Computed values

We ran LDA on wurtzite AlN alloyed with B at 16.7% of the cation sites ((0001) film at -1% biaxial strain, one quasi-random Al40B8N48 cell, uniform polarization reversal through the layered hexagonal structure) and found that its switched charge density along c divided by two (P_s) is 149.5 μC cm⁻². We ran r2SCAN on wurtzite ZnO with 50% Mg on the cation sublattice, the Mg atoms occupying only every other basal plane (stress-free, Zn24Mg24O48 cell, uniform polarization reversal through the layered hexagonal structure) and found that its switched charge density along c divided by two (P_s) is 79.8 μC cm⁻². We ran PBEsol on wurtzite AlN with B on 8.33% of the cation sites, with the dopants confined to every second basal plane (stress-free, Al44B4N48 cell, uniform polarization reversal through the layered hexagonal structure) and found that its switched charge density along c divided by two (P_s) is 138.0 μC cm⁻². We ran PBEsol on wurtzite Al0.75Sc0.25N with Ga on 8.33% of the cation sites ((0001) film at -2% biaxial strain, one quasi-random Al32Sc12Ga4N48 cell, uniform polarization reversal through the layered hexagonal structure) and found that its switched charge density along c divided by two (P_s) is 128.9 μC cm⁻². When wurtzite GaN with Sc on 8.33% of the cation sites ((0001) film at +3% biaxial strain, one quasi-random Ga44Sc4N48 cell, uniform polarization reversal through the layered hexagonal structure) is calculated with r2SCAN+rVV10, the switched charge density along c divided by two (P_s) is 118.6 μC cm⁻², the mean anion travel with respect to the cation sublattice is 1.152 Å and the anion effective charge Z_eff averaged over its displacement is -3.09 e. When wurtzite AlN with Sc on 27.1% of the cation sites ((0001) film at -1% biaxial strain, one quasi-random Al35Sc13N48 cell, uniform polarization reversal through the layered hexagonal structure) is calculated with PBEsol, the switched charge density along c divided by two (P_s) is 121.1 μC cm⁻². We ran r2SCAN on wurtzite AlN alloyed with Sc at 25% of the cation sites ((0001) film at -1% biaxial strain, one quasi-random Al36Sc12N48 cell, uniform polarization reversal through the layered hexagonal structure) and found that its switched charge density along c divided by two (P_s) is 123.1 μC cm⁻². We ran r2SCAN+rVV10 on wurtzite ZnO alloyed with Mg at 25% of the cation sites (stress-free, one quasi-random Zn36Mg12O48 cell, uniform polarization reversal through the layered hexagonal structure) and found that its switched charge density along c divided by two (P_s) is 83.3 μC cm⁻², its mean anion travel with respect to the cation sublattice is 1.219 Å and its anion effective charge Z_eff averaged over its displacement is -2.00 e. We ran LDA on wurtzite AlN with Y on 16.7% of the cation sites (stress-free, one quasi-random Al40Y8N48 cell, uniform polarization reversal through the layered hexagonal structure) and found that its switched charge density along c divided by two (P_s) is 120.6 μC cm⁻². We ran r2SCAN+rVV10 on wurtzite AlN alloyed with Sc at 41.7% of the cation sites ((0001) film at +2% biaxial strain, one quasi-random Al28Sc20N48 cell, uniform polarization reversal through the layered hexagonal structure) and found that its switched charge density along c divided by two (P_s) is 82.7 μC cm⁻², its mean anion travel with respect to the cation sublattice is 0.775 Å and its anion effective charge Z_eff averaged over its displacement is -3.15 e. We ran r2SCAN on wurtzite AlN alloyed with Y at 16.7% of the cation sites ((0001) film at +2% biaxial strain, one quasi-random Al40Y8N48 cell, uniform polarization reversal through the layered hexagonal structure) and found that its switched charge density along c divided by two (P_s) is 109.8 μC cm⁻². We ran r2SCAN+rVV10 on wurtzite Al0.67Sc0.33N alloyed with B at 12.5% of the cation sites (stress-free, one quasi-random Al26Sc16B6N48 cell, uniform polarization reversal through the layered hexagonal structure) and found that its switched charge density along c divided by two (P_s) is 100.0 μC cm⁻², its mean anion travel with respect to the cation sublattice is 0.918 Å and its anion effective charge Z_eff averaged over its displacement is -3.02 e. When wurtzite Ga0.75Sc0.25N alloyed with B at 4.17% of the cation sites (stress-free, one quasi-random Ga34Sc12B2N48 cell, uniform polarization reversal through the layered hexagonal structure) is calculated with PBEsol, the switched charge density along c divided by two (P_s) is 122.2 μC cm⁻². We ran PBEsol on wurtzite Al0.67Sc0.33N alloyed with Ga at 16.7% of the cation sites ((0001) film at +2% biaxial strain, one quasi-random Al24Sc16Ga8N48 cell, uniform polarization reversal through the layered hexagonal structure) and found that its switched charge density along c divided by two (P_s) is 96.7 μC cm⁻². We ran LDA on wurtzite AlN alloyed with Gd at 16.7% of the cation sites ((0001) film at -2% biaxial strain, one quasi-random Al40Gd8N48 cell, uniform polarization reversal through the layered hexagonal structure) and found that its switched charge density along c divided by two (P_s) is 132.9 μC cm⁻². We ran LDA on wurtzite ZnO alloyed with Mg at 66.7% of the cation sites ((0001) film at 0% biaxial strain, one quasi-random Mg32Zn16O48 cell, uniform polarization reversal through the layered hexagonal structure) and found that its switched charge density along c divided by two (P_s) is 79.9 μC cm⁻². When wurtzite AlN alloyed with Sc at 33.3% of the cation sites ((0001) film at +1% biaxial strain, one quasi-random Al32Sc16N48 cell, uniform polarization reversal through the layered hexagonal structure) is calculated with r2SCAN+rVV10, the switched charge density along c divided by two (P_s) is 103.2 μC cm⁻², the mean anion travel with respect to the cation sublattice is 0.975 Å and the anion effective charge Z_eff averaged over its displacement is -3.06 e. When wurtzite AlN in which Zn replaces 18.8% of the cations and 6.25% of the N sites are left vacant for charge compensation (stress-free, one quasi-random Al39Zn9N45 cell, uniform polarization reversal through the layered hexagonal structure) is calculated with r2SCAN+rVV10, the switched charge density along c divided by two (P_s) is 116.7 μC cm⁻², the mean anion travel with respect to the cation sublattice is 1.132 Å and the anion effective charge Z_eff averaged over its displacement is -2.97 e. When wz-Al0.83Sc0.17N containing compensating V_cation (4.17% of cation sites) and V_N (4.17% of N sites) (stress-free, one quasi-random Al38Sc8N46 cell, uniform polarization reversal through the layered hexagonal structure) is calculated with r2SCAN, the switched charge density along c divided by two (P_s) is 103.6 μC cm⁻². We ran PBEsol on wurtzite Ga0.75Sc0.25N alloyed with Al at 16.7% of the cation sites (stress-free, one quasi-random Ga28Sc12Al8N48 cell, uniform polarization reversal through the layered hexagonal structure) and found that its switched charge density along c divided by two (P_s) is 120.6 μC cm⁻². When wurtzite GaN co-doped with Mg on 4.17% of cation sites and O on 4.17% of anion sites (stress-free, one quasi-random Ga46Mg2N46O2 cell, uniform polarization reversal through the layered hexagonal structure) is calculated with LDA, the switched charge density along c divided by two (P_s) is 133.2 μC cm⁻². When wurtzite Al0.75Sc0.25N alloyed with Gd at 12.5% of the cation sites (stress-free, one quasi-random Al30Sc12Gd6N48 cell, uniform polarization reversal through the layered hexagonal structure) is calculated with PBEsol, the switched charge density along c divided by two (P_s) is 103.1 μC cm⁻². When wurtzite GaN alloyed with Y at 33.3% of the cation sites ((0001) film at +1% biaxial strain, one quasi-random Ga32Y16N48 cell, uniform polarization reversal through the layered hexagonal structure) is calculated with PBEsol, the switched charge density along c divided by two (P_s) is 100.6 μC cm⁻². We ran PBEsol on polar orthorhombic ZrO2 (space group Pca2₁) ((111) film at +3% biaxial strain, uniform polarization reversal with the polar and spacer layers swapping roles) (remark: not checked against measurements) and found that its switched charge density along c divided by two (P_s) is 43.6 μC cm⁻². When wurtzite GaN alloyed with Gd at 8.33% of the cation sites ((0001) film at 0% biaxial strain, one quasi-random Ga44Gd4N48 cell, uniform polarization reversal through the layered hexagonal structure) is calculated with r2SCAN, the switched charge density along c divided by two (P_s) is 126.6 μC cm⁻². When polar orthorhombic (Pca21) Hf0.5Zr0.5O2 ((111) film at +3% biaxial strain, one quasi-random Hf16Zr16O64 cell, uniform polarization reversal with the polar and spacer layers swapping roles) is calculated with r2SCAN (remark: not checked against measurements), the switched charge density along c divided by two (P_s) is 40.7 μC cm⁻². We ran r2SCAN on wurtzite Al0.75Sc0.25N alloyed with B at 2.08% of the cation sites (stress-free, one quasi-random Al35Sc12BN48 cell, uniform polarization reversal through the layered hexagonal structure) and found that its switched charge density along c divided by two (P_s) is 117.0 μC cm⁻². When wurtzite Al0.75Sc0.25N alloyed with B at 4.17% of the cation sites (stress-free, one quasi-random Al34Sc12B2N48 cell, uniform polarization reversal through the layered hexagonal structure) is calculated with PBEsol, the switched charge density along c divided by two (P_s) is 115.8 μC cm⁻². When wurtzite AlN alloyed with Sc at 41.7% of the cation sites (stress-free, one quasi-random Al28Sc20N48 cell, uniform polarization reversal through the layered hexagonal structure) is calculated with PBEsol, the switched charge density along c divided by two (P_s) is 98.5 μC cm⁻². When wurtzite Al0.67Sc0.33N alloyed with Gd at 8.33% of the cation sites (stress-free, one quasi-random Al28Sc16Gd4N48 cell, uniform polarization reversal through the layered hexagonal structure) is calculated with LDA, the switched charge density along c divided by two (P_s) is 100.4 μC cm⁻². When wurtzite GaN with Sc on 50% of the cation sites ((0001) film at -1% biaxial strain, one quasi-random Ga24Sc24N48 cell, uniform polarization reversal through the layered hexagonal structure) is calculated with LDA, the switched charge density along c divided by two (P_s) is 108.0 μC cm⁻². We ran r2SCAN on Pca2₁ HfO2 with 12.5% Y on cation sites, compensated by vacancies on 3.12% of O sites (stress-free, one quasi-random Hf28Y4O62 cell, uniform polarization reversal through the tetragonal structure) and found that its switched charge density along c divided by two (P_s) is 36.7 μC cm⁻².